Computed values

Q: What does DFT-LDA give for Hf2TiSe6 in R-3 (at the lattice parameters of Hf2ZrSe6)?
A: The theoretical minimum vertical band gap is 0.597 eV.

Task: estimate the evGW0@r2SCAN result for Ca2Ti2S3O3 in Fmm2.
Answer: theoretical minimum vertical band gap 2.170 eV